DFT results

Mn-Fe-Co-Sn compound Mn$_2$Fe$_4$Co$_3$Sn in R3m / DFT (PBE) / total magnetic moment per atom: 1.9 μB per atom